Simulation summary

LAK run on an O vacancy in a stack of monoclinic HfO2(010) between TiN(001) electrodes with 7.5 more O per nm², 7.4 Å from the electrode's outer plane at interface 1, in the monoclinic HfO2, at a site bonded to 3 Hf, 9.4×10¹³ per cm² (remark: one site in one model; another charge is nearly as low) finished: defect charge state in electronic equilibrium with the electrode = 1 e, ΔN_Bader of the electrode due to the defect (positive for electrons gained) = 0.36